First-principles data

Calculations on Ti4InC3 in R-3m with r²SCAN yield a ρ_calc of 5.65 g/cm3, an energy relative to the most stable decomposition products of 13 meV per atom, a cohesive energy Ec of 6.40 eV atom⁻¹ and a density of states at the Fermi level of 0.26 per eV per atom.
With PBEsol, we obtain for CsLa2CuTeS3 in Cmcm an average linear CTE at 300 K from full quasi-harmonic PBEsol calculations of 20.4 ×10⁻⁶ K⁻¹ and a degree of cancellation of the positive part of the thermal expansion by negative-γ phonon modes at 300 K with the PBEsol functional of 0.0 %.
With r²SCAN, we obtain for Au2InAl2 in I4/mmm a cell volume per atom of 19.5 Å³ per atom.
Experiment gives Ti3AlC2 (P63/mmc) a density of 4.2 g/cm³ (312 MAX phase). Calculations on titanium aluminum carbide 312 in P6_3/mmc with r²SCAN yield a ρ_calc of 4.25 g/cm3, an energy relative to the most stable decomposition products of -9 meV per atom, a cohesive energy Ec of 6.36 eV atom⁻¹ and a density of states at the Fermi level of 0.28 per eV per atom.